formula  system  functional  force pulling the OH back (at 73.22 fs) [eV/Å]
rearranged form of bare monoclinic HfO2(001), then modified (added HCl: 0.9 per nm²)  recoil ejection of OH from the surface, recoil: 7.646 eV to whole OH, direction: outward normal, O-Hf bonds to surface: 2, depth of group's O below highest atom: 0.94 Å, cell: 1.06 nm², temperature: 0 K, one trajectory  r2SCAN molecular dynamics  0.37